DFT results

HSE06 with spin-orbit coupling gives MgB₂O₄ in #60 a difference between the direct and fundamental band gaps (HSE06+SOC) of 0.28 eV and a SOC-induced band gap narrowing (HSE06) of 0.00 eV.
HSE06 with spin-orbit coupling gives Ge₂SeS in #11 a difference between the direct and fundamental band gaps (HSE06+SOC) of 0.11 eV and a SOC-induced band gap narrowing (HSE06) of 0.01 eV.
HSE06 with spin-orbit coupling gives PbSe in #63 a difference between the direct and fundamental band gaps (HSE06+SOC) of 0.01 eV and a SOC-induced band gap narrowing (HSE06) of 0.45 eV.
HSE06 with spin-orbit coupling predicts that CdBeS₂ in #122 has a difference between the direct and fundamental band gaps (HSE06+SOC) of 0.00 eV and a SOC-induced band gap narrowing (HSE06) of 0.01 eV.
HSE06 with spin-orbit coupling gives ScSbS₃ in #62 a difference between the direct and fundamental band gaps (HSE06+SOC) of 0.07 eV and a SOC-induced band gap narrowing (HSE06) of 0.04 eV.
HSE06 with spin-orbit coupling predicts that ZrOS in #198 has a difference between the direct and fundamental band gaps (HSE06+SOC) of 0.74 eV and a SOC-induced band gap narrowing (HSE06) of 0.05 eV.
HSE06 with spin-orbit coupling gives LaSiO₃F in #190 a difference between the direct and fundamental band gaps (HSE06+SOC) of 0.10 eV and a SOC-induced band gap narrowing (HSE06) of 0.00 eV.
HSE06 with spin-orbit coupling gives HgZn3Te4 in P-43m a difference between the direct and fundamental band gaps (HSE06+SOC) of 0.00 eV and a SOC-induced band gap narrowing (HSE06) of 0.31 eV.
HSE06 with spin-orbit coupling gives Ga2SnTe in I-42d a difference between the direct and fundamental band gaps (HSE06+SOC) of 0.00 eV and a SOC-induced band gap narrowing (HSE06) of 0.20 eV.
HSE06 with spin-orbit coupling gives AgCuInGaTe₄ in #82 a difference between the direct and fundamental band gaps (HSE06+SOC) of 0.00 eV and a SOC-induced band gap narrowing (HSE06) of 0.24 eV.
HSE06 with spin-orbit coupling gives BaC₄O₄ in #140 a difference between the direct and fundamental band gaps (HSE06+SOC) of 0.11 eV and a SOC-induced band gap narrowing (HSE06) of 0.00 eV.
HSE06 with spin-orbit coupling gives Mg₂Ga₂Te₅ in #164 a difference between the direct and fundamental band gaps (HSE06+SOC) of 0.00 eV and a SOC-induced band gap narrowing (HSE06) of 0.27 eV.